| formula | symmetry | case | method | result |
|---|---|---|---|---|
| CrGa2Se4 | I-4, tetragonal | - | PBE | net spin moment 0.00 μB per atom |
| double perovskite strontium copper tellurate | - | - | r2SCAN | crystallographic density Dx 6.12 g/cc; energy relative to competing phases -3 meV atom⁻¹; cohesive energy of the solid 4.71 eV atom⁻¹ |
| Au2BiCs2 | P-3m1, trigonal | - | r2SCAN | net spin moment 0.00 μB per atom |
| Li2TiGeO5 | P-1 | - | r2SCAN | E_f -2.49 eV atom⁻¹ |
| ClO4Y3 | R-3m, rhombohedral | - | r²SCAN+rVV10 | bulk modulus B0 75 GPa |
| FeH2MnO4 | Fdd2, orthorhombic | element: Fe | PBEsol+U+V | mean U_LR 6.04 eV; metal–ligand Hubbard ⟨V⟩ (LR) 0.94 eV; d-orbital contribution to the valence band maximum from PBEsol+U+V 20 % |
| LaO(OH) | P21 | - | r²SCAN+rVV10 | volume 13.1 A^3/atom |
| MgNaP | Pnma, orthorhombic | - | r2SCAN | E_f -0.76 eV atom⁻¹ |